We ran DFT-r2SCAN on tetragonal Au2SrSi2 (I4/mmm) (DFT-r2SCAN optimised crystal structure) and found that its ρ₀λ product along a (constant mean free path approximation) is 15.6 ×10⁻¹⁶ Ω m², its ρ₀λ product along c (constant mean free path approximation) is 12.2 ×10⁻¹⁶ Ω m² and its product of bulk resistivity and electron mean free path ρ_0λ (constant λ, conductivity averaged over directions) is 14.2 ×10⁻¹⁶ Ω m².